DFT results

Formula  Symmetry  Functional  Result
Cl$_3$Zr  P6$_3$/mcm  r2SCAN+rVV10  Zr spin magnetic moment m$_s$ 0.10 μ_B
B2 CoZr  Pm-3m  BEEF-vdW  Zr spin magnetic moment m$_s$ 0.09 μ_B; Co spin magnetic moment m$_s$ 1.17 μ_B